Formula	Space group	Theory	E$_f$ [eV atom⁻¹]
SrCa$_2$Sc$_4$O$_9$	#155	r2SCAN	-3.6
Sc$_2$GeSe	#166	r2SCAN	-1.4
Al$_2$GeSe	#122	r2SCAN	-0.4
CuGeSiP$_3$	#9	r2SCAN	-0.2